First-principles data

formula  space group  case  functional  remark  result  expt.
cubic spinel O4V2Zn  -  -  r²SCAN+rVV10  not the ground state  average DOS within approximately ±0.4 eV of the Fermi level 0.507 states/eV per atom; spin polarization near EF 99.60 %; maximum atom-resolved spin moment 1.634 μB  ordered moment 0.8 μB (for V)
Ag2BaSeTe  P3m1  -  HSE06  -  atomic volume 29 Å^3/atom  -
AlCd4InSi2Sr2  C2  at 0.5 GPa  PBEsol  -  lowest ω_opt(Γ) (< 0 if imaginary) 49.34 cm-1  -
BiCuGe  F-43m  -  PET-OMat-S (machine-learned potential)  -  atomic volume 22 Å^3/atom  -
NbPt5  P2/m  -  PET-OMat-S (machine-learned potential)  -  atomic volume 16 Å^3/atom  -
OSc6  P-31m  -  SevenNet-l3i5 (machine-learned potential)  -  E_f -1.0 eV atom⁻¹  -
AsCdGaSe  R3m  on the lattice of CdInAsSe  r2SCAN  without LO-TO splitting  highest-frequency Γ mode without LO–TO splitting 202 cm-1  -
BaRb2Sn2Te4  C2/m  on the lattice of Cs2BaSn2Te4  r²SCAN+SOC  -  calculated minimum direct band gap 0.870 eV  -
FePS  P21/c  -  MACE-MPA-0 (machine-learned potential)  -  atomic volume 13 Å^3/atom  -
BeSe4Zn3  Pm  +2.4% biaxial strain in the (010) plane  r2SCAN  -  first-shell Zn bond distance (max.) 2.527 Å; lattice strain perpendicular to the (010) planes -1.585 %  -
ZrSn3S3Se5  P3m1  -  HSE06  -  calculated band gap 1.2 eV  -
rock-salt zirconium carbide  Fm-3m  +1% uniaxial strain along [111]  LDA  -  average DOS within approximately ±0.2 eV of the Fermi level 0.156 states/eV per atom; average vF 5.387 10⁵ m/s  -
Hf3RuZn2  P4/mmm  -  PET-OMAD-S (machine-learned potential)  without LO-TO splitting  highest-frequency Γ mode without LO–TO splitting 179 cm-1  -
SSe3SnTi  P3m1  -  rVV10  -  atomic volume 24 Å^3/atom  -
OSZn2  I-42d  -2.4% biaxial strain in the (100) plane  PBEsol  -  atomic volume 15 Å^3/atom  -
AgPdZr  I4mm  -  r²SCAN+SOC  -  average DOS within approximately ±0.4 eV of the Fermi level 0.430 states/eV per atom  -
Sc2Co2Al  Immm  -  PBEsol  -  atomic volume 15 Å^3/atom  -
Ba2Au3Ga  Pmm2  -  r2SCAN  -  lowest ω_opt(Γ) (< 0 if imaginary) 47.49 cm-1  -
Au4BrClK6  I4/mmm  -  r2SCAN  -  E_f -0.9 eV atom⁻¹  -
AsBaO3  Fm-3m  -  MACE-MPA-0 (machine-learned potential)  -  incompressibility 142 GPa  -
H3Na2Rb  Immm  +1.5% uniaxial strain along [001], other dimensions held  PBEsol  without LO-TO splitting  highest-frequency Γ mode without LO–TO splitting 852 cm-1  -
Ga3AlPBi3  Pmm2  -  r2SCAN  -  atomic volume 29 Å^3/atom  -
BiInSn  Cm  -  LDA  -  calculated band gap 0.0 eV  -
AgHf  P21/m  -  r²SCAN+SOC  -  average DOS within approximately ±0.2 eV of the Fermi level 0.986 states/eV per atom; average vF 2.530 10⁵ m/s  -
As2Cd2GePSbSi  P1  -  r2SCAN  -  mean interatomic distance between germanium and its 4 nearest neighbouring atoms 2.475 Å  -
rutile chromium dioxide  P42/mnm  -  HSE06  not the ground state  maximum atom-resolved spin moment 1.737 μB  -
CdK2S4Sn  I-4  at 2 GPa  r²SCAN+D3(BJ)-ATM  -  atomic volume 26 Å^3/atom  -
CdCu2SSe3Si  Cm  -  PBEsol  -  direction-averaged hole mass mh (harmonic mean) 0.259 m_e; G_VRH 26.75 GPa; Young's modulus E in the Hill approximation 71.55 GPa; maximum zone-centre vibrational frequency of the computational cell 454.5 cm-1; Poisson's ratio νH in the Hill approximation 0.338; aggregate compressional wave velocity VP 4.539 km s⁻¹  -
Hf2InZn  P4/mmm  -  r2SCAN  -  atomic volume 20 Å^3/atom  -
Cd5SeTe4  I-4  -  Stillinger-Weber (force field)  -  C44 25.43 GPa; Poisson's ratio νH in the Hill approximation 0.291; aggregate compressional wave velocity VP 3.541 km s⁻¹; S-wave velocity of the polycrystalline material 1.922 km s⁻¹; Debye temperature from elastic constants 199.8 K  -
Sc4InSnC2  P-6m2  -  r2SCAN  -  ρ_calc 4.938 g cm⁻³; mean nearest-neighbour (NN) spacing 2.514 Å; a-axis length 3.362 Å; unit-cell edge length c 15.03 Å; mean distance d_avg of the 12 nearest atoms from the Sn site 3.270 Å  -
zirconium disulfide (ZrS2)  C2/m  -  r2SCAN  -  calculated band gap 1.3 eV  ZrS2 (phase not stated): band gap 1.7 eV (bulk)